Computed values

AlZn3 (Pm-3m)
functional: r2SCAN
electronic DOS in a window of about ±0.4 eV centered on the Fermi energy: 0.295 states/eV per atom

La2CrMoO8 (C2), +1% uniaxial strain along [001]
functional: SevenNet-0 (machine-learned potential)
V/N: 13.9 Å³ per atom